First-principles data

Q: What does r2SCAN+rVV10 give for Ca2RuCl6 (C2/m, no. 12)?
A: The heat of formation is -2.0 eV/atom.

Task: estimate the r²SCAN result for SrLa3Hf2Ru2O12 (P1, no. 1).
Answer: heat of formation -3.0 eV/atom

Task: estimate the r2SCAN+rVV10 result for calcium metavanadate (CaV2O6) (I4/mmm, no. 139).
Answer: heat of formation -2.7 eV/atom
When CaV2O6 (C2/m) is measured, the formation enthalpy is -2.6824 eV/atom (single crystal, 298 K).

Q: What does r²SCAN give for scandium orthovanadate (ScVO4) (Cmcm, no. 63)?
A: The heat of formation is -3.1 eV/atom.